Computed values

[rev-vdW-DF2] the reaction N2H4* + O* → NH2NH* + OH* on Mo(110) precovered with 10.7 O per nm², 1.12 nm² cell (remark: not checked against measurements; the layer has a lower arrangement that the search missed): reaction energy (each species adsorbed separately) = -0.26 eV
[PBE0-D3(BJ)//ωB97X-D3(BJ)] the gas-phase ligand exchange MoCl5 + Zn(C2H5)2 → Mo(C2H5)Cl4 + Zn(C2H5)Cl (remark: not checked against measurements): activation enthalpy at 298 K (from separated reactants, doublet path) = -24.3 kJ/mol
[HSE06 on r2SCAN geometries] a-InGaZnO4 (cooling rate 270 K/ps), In atom (neighbours O at 2.06, 2.07, 2.14, 2.14 and 2.20 Å; nearest metal Zn at 2.94 Å; 4.93 Å from the defect) at an O vacancy (charge +1; the missing O was bonded to 1 In and 3 Zn; nearest metals In at 1.8 Å, Zn at 2.2 Å, Zn at 2.4 Å, Zn at 2.5 Å and Ga at 3.5 Å) (remark: not checked against measurements; a learned potential made the glass; it may ionize in a larger cell; this method's Ga and In couplings were 30 to 70% too small in two measured radicals; the isotropic part lacks core polarization; this form is never the stable one in HSE06): isotropic ¹¹⁵In hyperfine coupling = 85.0 MHz, principal ¹¹⁵In hyperfine value (smallest in size) = 83.0 MHz, principal ¹¹⁵In hyperfine value (middle in size) = 84.0 MHz, principal ¹¹⁵In hyperfine value (largest in size) = 89.0 MHz
[transition-state theory on r2SCAN+rVV10] amorphous MoO3 with 4.1 OH/nm² (model of the native oxide on Mo), tricarbonyl(trimethylenemethane)ruthenium adsorbed on a full inhibitor layer of 3-hexyne (bound by hexyne + H* → C6H11*; 2.7 per nm²), less one molecule per cell,, 1.46 nm² cell, gas at 10 Pa (remark: not checked against measurements; one patch of a glass that a learned potential made; with estimated vibrations): log10 of the equilibrium fractional coverage by the intact molecule, ignoring reactions (250 °C) = -6.8
[ωB97X-D3(BJ)] gas-phase reaction Al(CH3CH(CH3)O)(CH3)2 + Si(O)(OSiH3)2 → Al(OSi(CH3)(OSiH3)2)(CH3CH(CH3)O)(CH3), second reactant: a molecular model of a silanone, which is an Si=O; surface modeled: silica (remark: the new group bends back onto the metal, which a surface may not allow): Hirshfeld charge on the Al in the product = 0.58 e, Hirshfeld charge on the Si at the reaction site in the product = 0.55 e
[r²SCAN] amorphous mixed oxide of indium, gallium and zinc in the atomic proportions 1:1:4, O atom (bonded to 1 Ga and 2 Zn; 2.73 Å from the defect) at interstitial H (charge +1; as a hydroxyl; nearest metals Zn at 2.3 Å, Zn at 2.4 Å, Zn at 2.4 Å, Zn at 2.6 Å and Zn at 2.7 Å) (remark: such values missed their lab check; a learned potential made the glass; includes a lasting rearrangement of the glass): quadrupole coupling C_Q of ¹⁷O = 4.33 MHz, field-gradient asymmetry η = 0.75
[r2SCAN on r2SCAN+rVV10 geometries] vacuum-separated HfO2 (001) slab containing 6 cation planes and constructed from the non-centrosymmetric orthorhombic structure (space group Pca2_1), polar axis c, 1×2 cell, with 2 × (OH⁻ added on the positive face and H⁺ added on the negative face), doped with 1 Ca for Hf and 1 O vacancy per 52 Å² cell, dopants in the outermost cation layer at the polarization's negative face (remark: not checked against measurements; sensitive to the arrangement of H): change on doping in the vacuum-level step (polarization's positive face minus polarization's negative face) = 0.04 eV
[r2SCAN-D4//ωB97X-D3(BJ)] Cl⁻ + PtCl3⁺ ion-pair channel of gas-phase PtCl4 under electron impact (remark: not checked against measurements): thermochemical threshold energy at 0 K = 8.33 eV
[CCSD(T)//ωB97X-D3(BJ)] H + Nb(CH3)3Cl2 → HCl + Nb(CH3)3Cl (abstraction, gas phase) (remark: the same calculation in ωB97M-V missed its lab check on activation energies; its basis overbinds saddles with such heavy atoms, so the barrier is probably too low): activation enthalpy at 298 K (from separated reactants, doublet path) = 30.0 kJ/mol
[LAK on r2SCAN geometries] amorphous indium zinc oxide with an atomic In:Zn ratio of 1:1, O atom (bonded to 3 In and 1 Zn; 3.57 Å from the defect) at an O vacancy (charge +2; the missing O was bonded to 3 In and 2 Zn; nearest metals In at 2.0 Å, In at 2.4 Å, Zn at 2.5 Å, Zn at 2.7 Å and In at 2.7 Å) (remark: such values missed their lab check; a learned potential made the glass): quadrupole coupling C_Q of ¹⁷O = -2.01 MHz
[PBEsol] Pd diffusion along the Σ7 (321)[-111] symmetric tilt grain boundary in fcc Au (remark: the same calculation in r2SCAN missed its lab check): segregation energy from its most stable site in bulk Au (negative if bound) = 0.03 eV
[r2SCAN+rVV10] amorphous Al2O3 surface with F at an areal density of 7.2 atoms/nm², N atom (bonded to 2 C and Si; one of 2 alike) of intact adsorbed SiH(NMe2)3, coverage 0.90 per nm² (remark: one small patch, and a learned potential made the glass; the surface is metastable, as it has a lower form): bond length N-C = 1.45 Å, bond length N-Si = 1.71 Å, height above the adsorbate-free surface's top heavy atom = 2.7 Å